DFT results

HSE06 hybrid DFT gives a Zr dopant on an Y site adjacent to a Hf dopant on an Y site (Zr(Y)–Hf(Y)) in cubic Y2O3 (charge +1, spin 1/2, on the Y site with 6 O at a mean 2.28 Å and the Y site with 6 O at a mean 2.28 Å, about C1 symmetry, nucleus: O with 4 Y at 2.23 to 2.30 Å, 4.45 Å from the atom with the most spin) a net p spin on the atom (in its PAW sphere) of 0.012 electrons.
HSE06 at r2SCAN's lattice predicts that interstitial C next to interstitial C in 4H-SiC (P63mc) (4H polytype, charge +1, Cs symmetry) has a bond length C-C (the shortest at the defect) of 1.321 Å.
optB88-vdW//rev-vdW-DF2 gives the reaction Ir(MeCp)(cod)* + O* → Ir(cyclo[C(CH2)CHCHCHCH])(cod)* + OH* on Ir(111) precovered with 5.0 O per nm² (1.61 nm² cell, cod: 1,5-cyclooctadiene) (remark: the same calculation in rev-vdW-DF2 missed its lab check on clean surfaces' barriers; the clean surface's cell may differ in width) an energy of the transition state less that on the clean surface, both relative to the gas of 0.29 eV.
r2SCAN+rVV10 predicts that the band of the Si-O stretch of OH bonded to Si (the lower in wavenumber of 2 such; one mode per cell) at the reacting site before the step O-H* + O-Hf(NEtMe)3* → (O)2Hf(NEtMe)2* + HNEtMe (earlier: Hf(NEtMe)4 binds at O-H and loses NEtMe as HNEtMe) on OH-terminated amorphous SiO2 (4.1 OH nm⁻²) (cell covering 1.5 square nanometres) (remark: one small patch, and a learned potential made the glass; less sure, as it couples to atoms that were held) has a share of the named motion in the band of 79 %.